Within r2SCAN on HSE06 geometries, N on O's site next to interstitial F in monoclinic HfO2 (P21/c) (charge -1, spin 1/2, on the O site with 3 Hf at a mean 2.08 Å, about C1 symmetry, nucleus: O with 4 Hf at 2.12 to 2.29 Å, 2.65 Å from the atom with the most spin) (remark: this charge is never the stable one; in a test radical the isotropic part was over 25% off the all-electron value) is found to have an isotropic ¹⁷O hyperfine coupling a of -14.1 MHz and an axial ¹⁷O hyperfine coupling b (A∥ = a + 2b) of -4.06 MHz.
Within r2SCAN on HSE06 geometries, the C_{O} defect in quartz (silica) (#154) (charge +1, spin 1/2, about C1 symmetry, nucleus: O with 2 Si at 1.61 Å, 2.84 Å from the atom with the most spin) (remark: this charge is never the stable one; in a test radical the isotropic part was over 25% off the all-electron value) is found to have an isotropic ¹⁷O hyperfine coupling a of -10.7 MHz and an axial ¹⁷O hyperfine coupling b (A∥ = a + 2b) of -4.30 MHz.